When Al(OH)F₂ (Cmm2) is calculated with r2SCAN, the ΔHf is -2.91 eV atom⁻¹.

We ran r²SCAN+rVV10 on La₂ZrN₂S₂ (I4/mmm) and found that its volume per atom is 19.0 Å^3/atom.

When RbEuCl₃ (Pnma) is calculated with PBE, the density ρ is 3.36 g cm⁻³, the ΔE vs. competing phases is -6 meV per atom and the crystal binding energy relative to isolated atoms is 3.67 eV atom⁻¹.

We ran r2SCAN on Ti₈Nb (P6̄2m) and found that its density ρ is 5.12 g cm⁻³ and its crystal binding energy relative to isolated atoms is 4.86 eV atom⁻¹.

We ran HSE06 on Li4SiO4 (I41/amd) and found that its calculated smallest direct band-gap energy Eg,dir is 6.62 eV, its density ρ is 2.31 g cm⁻³ and its ΔE vs. competing phases is 113 meV per atom. When Li4SiO4 (orthorhombic) is measured, the density is 2.33 g/cm³.

When LiCr(CN₂)₂ (C2/c) is calculated with r²SCAN+rVV10, the largest atom-resolved magnetic moment is 2.44 Bohr magnetons, the saturation magnetization is 0.00 T and the energetic preference for ferromagnetism over the lowest-lying alternative ordering is -7 meV per magnetic atom.

We ran PBEsol on Cs₂CuVS₄ (Fddd) (compare: mixture) and found that its PBEsol equilibrium volume is 28.20 Å^3/atom and its E_f (PBEsol) is -1.081 eV atom⁻¹.

When BaTaS3 (P63/mmc) is calculated with PBE, the ΔHf is -1.52 eV atom⁻¹.

When Mn₆RhGa (P4/mmm) is calculated with r2SCAN, the ΔHf is -0.21 eV atom⁻¹.

When Ta₂TeSe₃ (P6₃mc) is calculated with vdW-DF-cx, the density ρ is 8.98 g cm⁻³ and the DOS at EF is 0.90 per eV per atom.

When TaBO4 (I41/amd) is calculated with evGW0 from PBE, the lowest direct quasiparticle bandgap at the evGW₀ level is 5.78 eV.

We ran r2SCAN on Be₂UN₂ (P3̄m1) and found that its ΔHf is -1.12 eV atom⁻¹.

We ran r2SCAN on CuNi3O4 (Cmmm) (remark: the magnetic order is undecided) and found that its largest atom-resolved magnetic moment is 1.57 Bohr magnetons, its saturation magnetization is 0.00 T and its energetic preference for ferromagnetism over the lowest-lying alternative ordering is -78 meV per magnetic atom.

When Ni₂Mn₃F₁₀ (C2/m) is calculated with r²SCAN+U, the calculated smallest direct band-gap energy Eg,dir is 3.54 eV.

We ran r2SCAN on Co₃Fe₃O₈ (R3̄m) and found that its largest atom-resolved magnetic moment is 3.86 Bohr magnetons, its saturation magnetization is 0.73 T, its magnitude of the spin polarization at the Fermi level is 6 % and its energetic preference for ferromagnetism over the lowest-lying alternative ordering is -142 meV per magnetic atom.

We ran r²SCAN+U on Mn₇O₁₂ (P1̄) and found that its density ρ is 4.62 g cm⁻³.